Crystal	Space group	Method	Result
UMnRbTe3	P21/m	r2SCAN+rVV10	⟨q<sub>Bader</sub>⟩(Rb) 0.80 e; ⟨q<sub>Bader</sub>⟩(Mn) 0.84 e; ⟨q<sub>Bader</sub>⟩(U) 1.70 e; ⟨q<sub>Bader</sub>⟩(Te) -1.11 e
cubic CuHgCr<sub>4</sub>S<sub>8</sub>	F-43m	r²SCAN	⟨q<sub>Bader</sub>⟩(Cu) 0.65 e; ⟨q<sub>Bader</sub>⟩(Hg) 0.61 e; ⟨q<sub>Bader</sub>⟩(Cr) 1.41 e; ⟨q<sub>Bader</sub>⟩(S) -0.86 e
cubic ScPdCuIn	F-43m	r²SCAN	⟨q<sub>Bader</sub>⟩(Sc) 1.58 e; ⟨q<sub>Bader</sub>⟩(Pd) -1.15 e; ⟨q<sub>Bader</sub>⟩(Cu) -0.52 e; ⟨q<sub>Bader</sub>⟩(In) 0.09 e
triclinic CsAg<sub>2</sub>MoBr<sub>8</sub>	P-1	r2SCAN+U+rVV10	⟨q<sub>Bader</sub>⟩(Cs) 0.87 e; ⟨q<sub>Bader</sub>⟩(Ag) 0.66 e; ⟨q<sub>Bader</sub>⟩(Mo) 1.54 e; ⟨q<sub>Bader</sub>⟩(Br) -0.46 e
Hf2ZrSn	P4/mmm	r²SCAN	⟨q<sub>Bader</sub>⟩(Hf) 0.47 e; ⟨q<sub>Bader</sub>⟩(Zr) 0.65 e; ⟨q<sub>Bader</sub>⟩(Sn) -1.59 e
orthorhombic Tl<sub>3</sub>IrF<sub>6</sub>	Immm	r²SCAN	⟨q<sub>Bader</sub>⟩(Tl) 0.88 e; ⟨q<sub>Bader</sub>⟩(Ir) 1.69 e; ⟨q<sub>Bader</sub>⟩(F) -0.72 e
cubic Mn<sub>2</sub>RuGe	F-43m	r²SCAN	⟨q<sub>Bader</sub>⟩(Mn) 0.53 e; ⟨q<sub>Bader</sub>⟩(Ru) -0.81 e; ⟨q<sub>Bader</sub>⟩(Ge) -0.25 e
tetragonal BaAg<sub>2</sub>GaSn	P4/nmm	r²SCAN	⟨q<sub>Bader</sub>⟩(Ba) 1.29 e; ⟨q<sub>Bader</sub>⟩(Ag) -0.54 e; ⟨q<sub>Bader</sub>⟩(Ga) -0.04 e; ⟨q<sub>Bader</sub>⟩(Sn) -0.18 e
monoclinic InSiTe<sub>3</sub>	C2/m	r2SCAN+rVV10	⟨q<sub>Bader</sub>⟩(In) 0.90 e; ⟨q<sub>Bader</sub>⟩(Si) 0.72 e; ⟨q<sub>Bader</sub>⟩(Te) -0.54 e
Ca4Ag5Si3	Cm	r²SCAN	⟨q<sub>Bader</sub>⟩(Ca) 1.39 e; ⟨q<sub>Bader</sub>⟩(Ag) -0.70 e; ⟨q<sub>Bader</sub>⟩(Si) -0.69 e
monoclinic LaMgRu	C2/m	r²SCAN	⟨q<sub>Bader</sub>⟩(La) 1.06 e; ⟨q<sub>Bader</sub>⟩(Mg) 1.09 e; ⟨q<sub>Bader</sub>⟩(Ru) -2.14 e
monoclinic La<sub>2</sub>Au	C2/m	r²SCAN	⟨q<sub>Bader</sub>⟩(La) 0.80 e; ⟨q<sub>Bader</sub>⟩(Au) -1.60 e
monoclinic Rb<sub>3</sub>LaCe<sub>2</sub>Te<sub>6</sub>	C2/m	r2SCAN+rVV10	⟨q<sub>Bader</sub>⟩(Rb) 0.78 e; ⟨q<sub>Bader</sub>⟩(La) 1.77 e; ⟨q<sub>Bader</sub>⟩(Ce) 1.73 e; ⟨q<sub>Bader</sub>⟩(Te) -1.26 e
orthorhombic LaCe<sub>2</sub>Pd<sub>2</sub>Cu<sub>2</sub>Si<sub>4</sub>	Immm	r²SCAN	⟨q<sub>Bader</sub>⟩(La) 1.56 e; ⟨q<sub>Bader</sub>⟩(Ce) 1.58 e; ⟨q<sub>Bader</sub>⟩(Pd) -1.12 e; ⟨q<sub>Bader</sub>⟩(Cu) -0.35 e; ⟨q<sub>Bader</sub>⟩(Si) -0.45 e
hexagonal Ba<sub>2</sub>AgAuSb<sub>2</sub>	P-6m2	r2SCAN+rVV10	⟨q<sub>Bader</sub>⟩(Ba) 1.34 e; ⟨q<sub>Bader</sub>⟩(Ag) -0.34 e; ⟨q<sub>Bader</sub>⟩(Au) -0.80 e; ⟨q<sub>Bader</sub>⟩(Sb) -0.77 e
tetragonal CoNi<sub>2</sub>Pt<sub>9</sub>	P4/mmm	r²SCAN	⟨q<sub>Bader</sub>⟩(Co) 0.79 e; ⟨q<sub>Bader</sub>⟩(Ni) 0.55 e; ⟨q<sub>Bader</sub>⟩(Pt) -0.21 e
orthorhombic Rh<sub>2</sub>SiBi	Pmc2<sub>1</sub>	r²SCAN	⟨q<sub>Bader</sub>⟩(Rh) -0.68 e; ⟨q<sub>Bader</sub>⟩(Si) 0.87 e; ⟨q<sub>Bader</sub>⟩(Bi) 0.49 e
tetragonal Cs<sub>2</sub>Hg<sub>2</sub>SnI<sub>4</sub>	I4/mmm	r2SCAN+rVV10	⟨q<sub>Bader</sub>⟩(Cs) 0.82 e; ⟨q<sub>Bader</sub>⟩(Hg) 0.01 e; ⟨q<sub>Bader</sub>⟩(Sn) 0.88 e; ⟨q<sub>Bader</sub>⟩(I) -0.63 e
tetragonal Nb<sub>2</sub>FeCoIr<sub>2</sub>Zn<sub>2</sub>	P-4m2	r²SCAN	⟨q<sub>Bader</sub>⟩(Nb) 1.30 e; ⟨q<sub>Bader</sub>⟩(Fe) 0.06 e; ⟨q<sub>Bader</sub>⟩(Co) -0.12 e; ⟨q<sub>Bader</sub>⟩(Ir) -1.52 e; ⟨q<sub>Bader</sub>⟩(Zn) 0.25 e
HfAg4	I4/m	r²SCAN	⟨q<sub>Bader</sub>⟩(Hf) 1.64 e; ⟨q<sub>Bader</sub>⟩(Ag) -0.41 e
cubic HfTiNiRh	F-43m	r²SCAN	⟨q<sub>Bader</sub>⟩(Hf) 1.54 e; ⟨q<sub>Bader</sub>⟩(Ti) 1.38 e; ⟨q<sub>Bader</sub>⟩(Ni) -1.08 e; ⟨q<sub>Bader</sub>⟩(Rh) -1.85 e
CsTlSiSeS2	C2/m	r2SCAN+rVV10	⟨q<sub>Bader</sub>⟩(Cs) 0.82 e; ⟨q<sub>Bader</sub>⟩(Tl) 0.57 e; ⟨q<sub>Bader</sub>⟩(Si) 2.57 e; ⟨q<sub>Bader</sub>⟩(Se) -1.19 e; ⟨q<sub>Bader</sub>⟩(S) -1.39 e
triclinic Li<sub>4</sub>Mo<sub>5</sub>O<sub>17</sub>	P-1	r²SCAN	⟨q<sub>Bader</sub>⟩(Li) 0.92 e; ⟨q<sub>Bader</sub>⟩(Mo) 2.80 e; ⟨q<sub>Bader</sub>⟩(O) -1.04 e
hexagonal HfMnSi	P-62m	r²SCAN	⟨q<sub>Bader</sub>⟩(Hf) 1.46 e; ⟨q<sub>Bader</sub>⟩(Mn) 0.09 e; ⟨q<sub>Bader</sub>⟩(Si) -1.54 e
monoclinic PbHg<sub>3</sub>Br<sub>8</sub>	C2/m	r2SCAN+rVV10	⟨q<sub>Bader</sub>⟩(Pb) 1.19 e; ⟨q<sub>Bader</sub>⟩(Hg) 0.74 e; ⟨q<sub>Bader</sub>⟩(Br) -0.43 e
cubic ZrTiCu<sub>2</sub>	Fm-3m	r²SCAN	⟨q<sub>Bader</sub>⟩(Zr) 1.35 e; ⟨q<sub>Bader</sub>⟩(Ti) 1.13 e; ⟨q<sub>Bader</sub>⟩(Cu) -1.24 e
monoclinic AgIrF<sub>5</sub>	C2/c	r²SCAN	⟨q<sub>Bader</sub>⟩(Ag) 0.89 e; ⟨q<sub>Bader</sub>⟩(Ir) 2.15 e; ⟨q<sub>Bader</sub>⟩(F) -0.61 e
orthorhombic C<sub>5</sub>H<sub>5</sub>BrClN	Pca2<sub>1</sub>	r2SCAN+rVV10	⟨q<sub>Bader</sub>⟩(C) 0.21 e; ⟨q<sub>Bader</sub>⟩(H) 0.21 e; ⟨q<sub>Bader</sub>⟩(N) -1.37 e; ⟨q<sub>Bader</sub>⟩(Br) 0.04 e; ⟨q<sub>Bader</sub>⟩(Cl) -0.75 e
monoclinic Tl<sub>2</sub>Ag(CO<sub>3</sub>)<sub>2</sub>	C2/m	r²SCAN	⟨q<sub>Bader</sub>⟩(Tl) 0.83 e; ⟨q<sub>Bader</sub>⟩(Ag) 0.99 e; ⟨q<sub>Bader</sub>⟩(C) 2.32 e; ⟨q<sub>Bader</sub>⟩(O) -1.22 e
cubic Zr<sub>2</sub>AgGa	Fm-3m	r²SCAN	⟨q<sub>Bader</sub>⟩(Zr) 1.19 e; ⟨q<sub>Bader</sub>⟩(Ag) -1.12 e; ⟨q<sub>Bader</sub>⟩(Ga) -1.26 e
monoclinic C<sub>4</sub>H<sub>8</sub>ClF<sub>2</sub>NO<sub>2</sub>	P2<sub>1</sub>/c	r2SCAN+rVV10	⟨q<sub>Bader</sub>⟩(C) 0.78 e; ⟨q<sub>Bader</sub>⟩(H) 0.33 e; ⟨q<sub>Bader</sub>⟩(O) -1.24 e; ⟨q<sub>Bader</sub>⟩(N) -1.14 e; ⟨q<sub>Bader</sub>⟩(Cl) -0.76 e; ⟨q<sub>Bader</sub>⟩(F) -0.68 e
Pd5AuIn4	P4/mmm	r²SCAN	⟨q<sub>Bader</sub>⟩(Pd) -0.48 e; ⟨q<sub>Bader</sub>⟩(Au) -0.26 e; ⟨q<sub>Bader</sub>⟩(In) 0.66 e